{"formula": "the gas-phase ion-pair formation e⁻ + SbCl2(NEt2) → SbCl2⁻ + NEt2⁺ (rearranged) + e⁻", "xc": "PBE0-D3(BJ)//ωB97X-D3(BJ)", "remark": "not checked against measurements; a ground state's spin is unsure", "thermodynamic energy threshold E_thr at 0 K [eV]": 5.66}
{"formula": "the gas-phase dissociative electron attachment e⁻ + WCl4Br → WCl4⁻ + Br", "xc": "CCSD(T)//ωB97X-D3(BJ)", "remark": "not checked against measurements; some of this molecule's thresholds have a large triples correction", "thermodynamic energy threshold E_thr at 0 K [eV]": -0.15}
{"formula": "the gas-phase dissociative electron attachment e⁻ + As(NH2)(NHtBu)2 → As(NH2)(NHtBu) + NHtBu⁻", "xc": "PBE0-D3(BJ)//ωB97X-D3(BJ)", "remark": "not checked against measurements", "thermodynamic energy threshold E_thr at 0 K [eV]": 2.04}
{"formula": "gas-phase ion-pair formation e⁻ + CoCp(CO)(py) → Co(CO)(py)⁺ + Cp⁻ + e⁻", "case": "py: pyridine", "xc": "r2SCAN-D4//ωB97X-D3(BJ)", "remark": "not checked against measurements; the double hybrid and the other functionals disagree; a ground state's spin is unsure", "thermodynamic energy threshold E_thr at 0 K [eV]": 6.89}
{"formula": "the gas-phase ion-pair formation e⁻ + CoCp(thf) → Co(thf)⁺ + Cp⁻ + e⁻", "case": "thf: tetrahydrofuran", "xc": "B2GP-PLYP-D3(BJ)//ωB97X-D3(BJ)", "remark": "not checked against measurements", "thermodynamic energy threshold E_thr at 0 K [eV]": 7.32}
{"formula": "gas-phase dissociative ionization e⁻ + AcOnBu → CH3CH2CH2CH2OCO⁺ + CH3 + 2 e⁻", "case": "parent molecule: butyl acetate", "xc": "CCSD(T)//ωB97X-D3(BJ)", "thermodynamic energy threshold E_thr at 0 K [eV]": 10.86}
{"formula": "gas-phase ion-pair formation e⁻ + Nb(iPr)Cl4 → Nb(iPr)Cl3⁺ + Cl⁻ + e⁻", "xc": "r2SCAN-D4//ωB97X-D3(BJ)", "remark": "not checked against measurements", "thermodynamic energy threshold E_thr at 0 K [eV]": 6.71}
{"formula": "gas-phase dissociative electron attachment e⁻ + Al(EtCp)Me → Al(EtCp) + CH3⁻", "xc": "CCSD(T)//ωB97X-D3(BJ)", "remark": "not checked against measurements", "thermodynamic energy threshold E_thr at 0 K [eV]": 0.96}
{"formula": "gas-phase dissociative electron attachment e⁻ + SbMe2(OSiMe3) → SbMe2⁻ + OSiMe3", "xc": "B2GP-PLYP-D3(BJ)//ωB97X-D3(BJ)", "remark": "not checked against measurements", "thermodynamic energy threshold E_thr at 0 K [eV]": 3.01}
{"formula": "gas-phase ion-pair formation e⁻ + Mn(iPr-amd)2 → Mn(iPr-amd)⁺ + iPr-amd⁻ + e⁻", "case": "iPr-amd: N,N'-diisopropylacetamidinato", "xc": "B2GP-PLYP-D3(BJ)//ωB97X-D3(BJ)", "remark": "not checked against measurements", "thermodynamic energy threshold E_thr at 0 K [eV]": 8.05}
{"formula": "gas-phase dissociative ionization e⁻ + Sc(vinyl)3 → Sc(vinyl)2 + C2H3⁺ + 2 e⁻", "xc": "PBE0-D3(BJ)//ωB97X-D3(BJ)", "remark": "not checked against measurements", "thermodynamic energy threshold E_thr at 0 K [eV]": 12.17}
{"formula": "the gas-phase ion-pair formation e⁻ + NbF4(NHtBu) → NbF4⁻ + NHtBu⁺ (rearranged) + e⁻", "xc": "PBE0-D3(BJ)//ωB97X-D3(BJ)", "remark": "not checked against measurements", "thermodynamic energy threshold E_thr at 0 K [eV]": 6.81}
{"formula": "the gas-phase dissociative electron attachment e⁻ + SbMe2(NiPr2) → SbMe2⁻ + NiPr2", "xc": "B2GP-PLYP-D3(BJ)//ωB97X-D3(BJ)", "remark": "not checked against measurements", "thermodynamic energy threshold E_thr at 0 K [eV]": 1.42}
{"formula": "gas-phase channel e⁻ + NbF5·C5H5N → NbF4·C5H5N⁺ + F + 2 e⁻", "case": "py: pyridine", "xc": "B2GP-PLYP-D3(BJ)//ωB97X-D3(BJ)", "remark": "not checked against measurements", "thermodynamic energy threshold E_thr at 0 K [eV]": 12.14}
{"formula": "the gas-phase dissociative electron attachment e⁻ + Pt(CO)2(CNMe) → Pt(CO)2⁻ + CNMe", "case": "CNMe: methyl isocyanide", "xc": "CCSD(T)//ωB97X-D3(BJ)", "remark": "not checked against measurements", "thermodynamic energy threshold E_thr at 0 K [eV]": 0.21}
{"formula": "gas-phase dissociative electron attachment e⁻ + SeH(NEt2) → Se(NEt2)⁻ + H", "xc": "r2SCAN-D4//ωB97X-D3(BJ)", "remark": "not checked against measurements", "thermodynamic energy threshold E_thr at 0 K [eV]": 1.20}